Computed values

formula & space group & case & theory & remark & static dielectric constant & expt. \\
\hline
ZnS & P6$_3$mc, no. 186 & - & r²SCAN & - & 9 & ZnS (phase not stated): static permittivity 8.4 (radar frequency) \\
Zn$_4$S$_3$Se & Pmm2, no. 25 & - & PBEsol & - & 9 & - \\
SnCdCs$_2$Cl$_6$ & Fm$\bar{3}$m, no. 225 & - & PBEsol & - & 18 & - \\
ScLu$_3$Se$_3$O$_4$ & Amm2, no. 38 & - & PBEsol & doubtful: the k-mesh, or the interpolation on it, may be too coarse & 54 & - \\
Zn4Al3GaAs4O4 & P1 & - & PBEsol & doubtful & 16 & - \\
SrSbPO6 & P312 & on the lattice of SrSbAsO6 & r²SCAN & - & 11 & - \\
InAg$_2$F$_5$ & Immm, no. 71 & - & r²SCAN & - & 9 & - \\
NaAg3TiS4 & P-43m & - & PBEsol & - & 8 & - \\
CdMgGe$_2$P$_4$ & I$\bar{4}$, no. 82 & - & PBEsol & - & 13 & - \\
W$_2$HgZn$_3$O$_8$ & P1, no. 1 & +2.4% [001] uniaxial strain & r²SCAN & - & 18 & - \\
RbSiH$_2$ & C2, no. 5 & biaxial ε$_∥$ = +1%, (100) plane & r²SCAN & - & 5 & - \\
NaInO2 & I-42d & - & r²SCAN & - & 7 & - \\